First-principles data

formula  symmetry  theory  electronic permittivity by r2SCAN  experiment
CdSnP2 chalcopyrite  -  DFT-r2SCAN  10.57  electronic permittivity 10 (chalcopyrite, 300 K, unpolarized, infrared)
Sr(SCN)2  C2/c  DFT-r2SCAN  3.24  -
Cd2GeSiP4  I-4  DFT-r2SCAN  10.15  -
Be36(CPN)(CN2)35  Fmm2, #42  DFT-r2SCAN  3.56  -